Q: What does DFT-r2SCAN give for orthorhombic Ca2Au7 (Cmcm)?
A: The Au–Au nearest-neighbor distance is 2.72 Å and the shortest Ca–Au bond length is 3.09 Å.

Q: What does r2SCAN+rVV10 give for monoclinic Rb6AuBr3Cl2 (C2/m)?
A: The EFG Vzz (Cl) is -0.199 ×10²¹ V/m², the asymmetry parameter η of the Cl EFG tensor is 0.92, the Cl quadrupolar coupling constant CQ (absolute value) is 0.394 MHz and the highest-frequency Cl NQR line is 0.223 MHz.

Q: What does DFT-r2SCAN give for W2Ru5Ir (Amm2)?
A: The bulk modulus B0 is 344 GPa.

Q: What does r2SCAN+rVV10 give for triclinic C15H13ClNO2PSe (P-1)?
A: The volume is 11.0 Å3/atom.